Simulation summary

monoclinic HfO2, Ru in an interstitial position, N↑ − N↓ equivalent to 0 μB at q = 0 and 1 μB at q = -1, higher-lying local minimum at q = -1; r2SCAN (remark: one charge is never the lowest (negative U); from an extrapolated curve; such values missed their lab check); relaxation energy (charge -1, from the geometry of charge 0): 0.44 eV; Huang Rhys factor (charge -1, from the geometry of charge 0): 17